DFT results

At the r2SCAN level, aluminum at the Σ5 (210)[001] symmetric tilt grain boundary in fcc iridium (one solute per 0.83 nm² of boundary area) (remark: this method missed its lab check) shows a segregation energy at the most stable site, relative to a substitutional site in bulk Ir (negative = favorable segregation) of -0.41 eV.